First-principles data

At the DFT-r2SCAN level, SrPtIn2 in No. 63 shows an E_form of -0.80 eV per atom.
According to r2SCAN+rVV10, GaSCl in No. 62 has an E_form of -1.05 eV per atom.
According to DFT-r2SCAN, BaCeO3 in Imma has an E_form of -3.43 eV per atom. Measurements on BaCeO3 (perovskite, Pnma) find a formation enthalpy of -1688.6 kJ/mol, or -3.5002 eV/atom (powder, 298 K, solution calorimetry).
At the DFT-r2SCAN level, PdAu2 in Immm shows an E_form of -0.10 eV per atom.